Computed values

ωB97X-D3(BJ) run on gaseous RhH(NH2)Cl(CO) finished: μ = 3.81 D
LAK on r2SCAN geometries run on amorphous InGaZnO4, In atom (bonded to 6 O; 3.87 Å from the defect) at an O vacancy holding one H (charge +1; as H on metal; the missing O was bonded to 1 Ga and 3 Zn; nearest metals Zn at 1.8 Å, Zn at 1.9 Å, Zn at 2.6 Å, Ga at 3.0 Å and In at 3.4 Å) (remark: such values missed their lab check, which had only other elements; a learned potential made the glass; the sign means little, as η is near 1) finished: ¹¹⁵In NQCC (C_Q) = 164 MHz
r2SCAN run on RuAl in Pm-3m, free-standing 2.95 nm thick (110) film, 14 atomic layers, with 7.9 O atoms/nm² adsorbed in an ordered layer on the top face, 300 K, current along [1-10] (remark: not checked against measurements; magnetic here, unlike the bulk, perhaps spuriously; functionals differ widely on its moments) finished: Sharvin conductance per width GSh/W at a Fermi-level offset of -0.2 eV = 35.4 G₀/nm, Sharvin conductance per width GSh/W at a Fermi-level offset of -0.1 eV = 33.5 G₀/nm, Sharvin conductance per width GSh/W at a Fermi-level offset of +0.1 eV = 29.4 G₀/nm, Sharvin conductance per width GSh/W at a Fermi-level offset of +0.2 eV = 26.1 G₀/nm
transition-state theory on r2SCAN+rVV10 run on α-cristobalite SiO2(101) with 4.9 ≡Si-OH per nm² (one OH per surface Si bearing it), etch step (*CH2)2(*O)SiF + H(g) → (*CH2)(*O)SiHF + *CH2• (H• breaking the Si-C back bond, from the Si side; CH2 in place of two of the site's O neighbours), surface area of 1.63 nm² per cell (remark: this method missed its lab check on barriers; semilocal DFT tends to lower or remove radicals' barriers) finished: common logarithm of the reaction frequency per free site in s⁻¹ at 25 °C, gas supplied at 1 Torr = -6.4, common logarithm of the reaction frequency per free site in s⁻¹ at 250 °C, gas supplied at 1 Torr = -1.7, common logarithm of the reaction frequency per free site in s⁻¹ at 600 °C, gas supplied at 1 Torr = 0.7
HSE06 run on ZrO2:La (Pca2₁, La on 6.25% of cation sites, 1.56% of O sites vacant for charge balance), dopants filling adjacent (010) cation planes in turn, no applied stress or strain, modeled with a Zr30La2O63 cell (remark: not checked against measurements) finished: Hill average of the bulk modulus, KH = 189 GPa, polycrystalline shear modulus in the Hill approximation = 96 GPa
ωB97M-V//ωB97X-D3(BJ) run on SnCl4 + HI → SnCl3I + HCl (gas-phase protonolysis) finished: Eckart transmission coefficient for the highest-energy transition state at 100 °C = 1.4, Eckart transmission coefficient for the highest-energy transition state at 200 °C = 1.2, Eckart transmission coefficient for the highest-energy transition state at 300 °C = 1.2, Eckart transmission coefficient for the highest-energy transition state at 400 °C = 1.1
r2SCAN run on diamond (C), Li diffusing interstitially, path: the lowest for long-range travel, charge +1 (remark: this method missed its lab check) finished: volume of migration, defined as +∂Em/∂p = 1.3 Å3, strain derivative of the migration barrier for biaxial strain in the (001) plane (tensile positive) = -64 meV/%, smallest signed change in migration barrier per unit tensile strain over all orientations, uniaxial stress along [110] = -95 meV/%, maximum strain derivative of the migration barrier over orientations, uniaxial stress along [110] (tensile strain positive) = 32 meV/%
HSE06 on r2SCAN+rVV10 geometries run on α-In2Se3 homobilayer in the AbBcA BaCcB configuration with both tetrahedrally coordinated sides at the outer surfaces, -4% equibiaxial strain, bottom-up stacking notation, uppercase anions (remark: not checked against measurements; a layer's own planes slip at some shifts, so it may keep its form only by symmetry) finished: calculated electronic band gap = 1.38 eV
r2SCAN run on La-substituted polar orthorhombic Hf0.5Zr0.5O2 with La on 6.25% of cation sites and 1.56% of the O sites vacant to compensate it, film constrained in plane to the (111) net of the polar phase, biaxially strained by 0%, own lowest-energy orientation, alloy modeled by one Hf15Zr15La2O63 SQS (remark: not checked against measurements) finished: shortest cell edge in the pseudocubic setting = 5.081 angstrom, middle pseudocubic lattice parameter = 5.129 angstrom, pseudocubic long-axis length = 5.294 angstrom
transition-state theory on optB88-vdW//r2SCAN+rVV10 run on Si0.5Ge0.5(100)-(2×1), with one Cl on each dimer atom, SiH2Cl2 adsorbed, 1.22 nm² cell (remark: not checked against measurements; one random arrangement of the alloy) finished: log10 k_des (k_des in s⁻¹) for desorption of the intact molecule at 150 °C = 12.9
r2SCAN + Landauer transport run on fcc Al Σ13(320)/[001] STGB (remark: this method missed its lab check) finished: specific resistance = 0.412 fΩ m², mean electron reflectivity = 36.4 %, specific Landauer conductance (per unit area) = 0.8825 ×10¹⁵ S/m²
ωB97M-V//ωB97X-D3(BJ) run on the gas-phase dissociation FeCp(SiH3)(CO)2⁺ → Fe(SiH3)(CO)2⁺ + Cp (remark: not checked against measurements; the double hybrid and the other functionals disagree; spin-contaminated) finished: ΔE_diss(0 K) = 3.83 eV